Calculated properties

HgTa$_8$ in I4/mmm, No. 139; DFT-LDA; density of states within about 0.2 eV of the Fermi level 0.836 states/eV per atom
PtRhSi in F-43m; DFT-LDA; density of states within about 0.2 eV of the Fermi level 0.322 states/eV per atom; mean Fermi velocity 9.046 10⁵ m/s